{"formula": "monoclinic Cs5AmO6", "sg": "C2/m, No. 12", "xc": "DFT (r2SCAN)", "mean Bader basin volume (Cs) [Å³]": 34.3, "mean Bader basin volume (Am) [Å³]": 13.2, "mean Bader basin volume (O) [Å³]": 16.3}
{"formula": "tetragonal Ti5Rh4In", "sg": "P4/mmm, No. 123", "xc": "DFT (r2SCAN)", "field gradient Vzz (In) [×10²¹ V/m²]": -12.8, "field gradient's asymmetry (In)": 0.00, "quadrupole coupling size (In) [MHz]": 239, "highest NQR line (In) [MHz]": 39.8}
{"formula": "triclinic C10H14DyN3O10", "sg": "P-1, No. 2", "xc": "r2SCAN+rVV10", "remark": "4f levels left out", "energy above hull [meV/atom]": 430, "density [g/cm³]": 2.19}
{"formula": "trigonal SrZnPdF6", "sg": "P312, No. 149", "xc": "DFT (r2SCAN)", "calculated least direct gap [eV]": 2.79}
{"formula": "monoclinic Eu2Te4O11", "sg": "C2/c, No. 15", "xc": "DFT (r2SCAN)", "shear modulus [GPa]": 35.7, "Young's modulus [GPa]": 87.5, "Poisson ratio": 0.22, "density [g/cm³]": 6.41, "hydrostatic bulk modulus [GPa]": 49.1, "universal anisotropy index": 0.94}
{"formula": "Ta4InC2S", "sg": "P-6m2", "xc": "DFT (r2SCAN)", "width of hyperbolic range [eV]": 0.00, "mean interband ε2 from 800 to 2500 nm": 45}
{"formula": "Sc4RhAg", "sg": "F-43m", "xc": "DFT (r2SCAN)", "mean Bader basin volume (Sc) [Å³]": 14.4, "mean Bader basin volume (Rh) [Å³]": 32.9, "mean Bader basin volume (Ag) [Å³]": 29.9}
{"formula": "tetragonal Sc5Ru4Rh", "sg": "P4/mmm, No. 123", "xc": "DFT (r2SCAN)", "formation energy [eV/atom]": -0.68}